Computed values

When a B-on-C substitution in 4H-CSi (P6_3mc, #186) (site 2a, first coordination shell 4 × Si, average site–Si distance 1.89 Å) is calculated with hybrid DFT (HSE06) (remark: a charge may not be stable; not checked against measurements), the most positive stable charge state is 1 e and the lowest charge state that is stable is -1 e.

We ran hybrid DFT (HSE06) on a vanadium-on-Ti substitution in anatase O2Ti (remark: this method missed its lab check) and found that its most positive stable charge state is 1 e and its lowest charge state that is stable is -1 e.

We ran hybrid DFT (HSE06) on Hf on Pb's site in tetragonal PbTiO3 (P4mm) (remark: a further charge may be stable) and found that its most positive stable charge state is 2 e and its lowest charge state that is stable is 0.00 e.

We ran hybrid DFT (HSE06) on an Al interstitial in monoclinic O2Zr (P2_1/c, #14) (remark: a lower state may be missing; a further charge may be stable; this method missed its lab check) and found that its most positive stable charge state is 3 e and its lowest charge state that is stable is 0.00 e.